crystal, space group, case, functional, result, observed
Al4 In1 Sb5, "I-4, no. 82", -, r2SCAN+rVV10, mass density 4.58 g/cm³; signed distance to the hull of all other phases (positive above) 0 meV/atom; E_coh 3.39 eV per atom, -
Ag2 Cd1 Si1 Te4, "Pmn21, no. 31", -, r2SCAN meta-GGA, mass density 5.70 g/cm³; signed distance to the hull of all other phases (positive above) -4 meV/atom; E_coh 2.80 eV per atom, -
Au2 Li1 Sn2, "Pmmn, no. 59", -, r2SCAN meta-GGA, mass density 9.99 g/cm³; signed distance to the hull of all other phases (positive above) 9 meV/atom; E_coh 3.27 eV per atom; density of states at the Fermi level 0.266 per eV per atom, -
Ba2 O6 Sn1 W1, "R3, no. 146", -, r2SCAN meta-GGA, mass density 6.62 g/cm³; E_coh 5.75 eV per atom, -
HgZnSiSe4, I-4, -, r2SCAN+rVV10, mass density 5.70 g/cm³; signed distance to the hull of all other phases (positive above) 11 meV/atom; E_coh 3.10 eV per atom, -
In2 P4 Zn1, "I-42d, no. 122", -, r2SCAN+rVV10, mass density 4.30 g/cm³; E_coh 3.26 eV per atom, -
Sr2CdO3, P-3m1, -, r2SCAN meta-GGA, mass density 5.96 g/cm³; signed distance to the hull of all other phases (positive above) 21 meV/atom; E_coh 4.57 eV per atom, -
Li2 Ni1 O4 Sn1, "P2/m, no. 10", -, r2SCAN+U, mass density 5.43 g/cm³; signed distance to the hull of all other phases (positive above) 20 meV/atom, -
spinel Co3S4, -, -, r2SCAN meta-GGA, mass density 4.80 g/cm³; signed distance to the hull of all other phases (positive above) -43 meV/atom; E_coh 4.23 eV per atom, "density 4.877 g/cm³ (linnaeite, 298 K, X-ray cell volume)"
Ca1 F24 Ni8, "Pm-3, no. 200", -, r2SCAN meta-GGA, mass density 4.17 g/cm³; signed distance to the hull of all other phases (positive above) 26 meV/atom; E_coh 4.02 eV per atom; density of states at the Fermi level 0.18 per eV per atom, -
Ba4 P4 Pt3 Si16, "R3c, no. 161", spin-unpolarized, r2SCAN+rVV10, mass density 5.23 g/cm³; E_coh 4.89 eV per atom, -
B4 Ca1 W1, "Pbam, no. 55", -, r2SCAN meta-GGA, mass density 7.02 g/cm³; signed distance to the hull of all other phases (positive above) 49 meV/atom; E_coh 6.18 eV per atom; density of states at the Fermi level 0.08 per eV per atom, -
tetragonal CrB, -, -, r2SCAN meta-GGA, mass density 6.33 g/cm³; signed distance to the hull of all other phases (positive above) -60 meV/atom; E_coh 5.26 eV per atom; density of states at the Fermi level 0.47 per eV per atom, density 6200 kg/m³ (tetragonal)
W4Re3CN2, P3m1, -, r2SCAN meta-GGA, mass density 18.19 g/cm³; signed distance to the hull of all other phases (positive above) 19 meV/atom; E_coh 7.39 eV per atom; density of states at the Fermi level 0.33 per eV per atom, -
Hf8 Se18 Th1, "R-3m, no. 166", -, r2SCAN+rVV10, mass density 7.24 g/cm³; signed distance to the hull of all other phases (positive above) 36 meV/atom; E_coh 5.58 eV per atom, -
Heusler ScPt2Sn, -, -, r2SCAN meta-GGA, mass density 12.97 g/cm³; E_coh 5.57 eV per atom; density of states at the Fermi level 0.466 per eV per atom, -